Computed values

Sc₃HfZr₂FeTe₂ in Pm
functional: DFT-PBE
remark: doubtful
mean interatomic distance between zirconium and its 2 nearest neighbouring atoms: 2.843 Å
mean interatomic distance between hafnium and its 2 nearest neighbouring atoms: 2.512 Å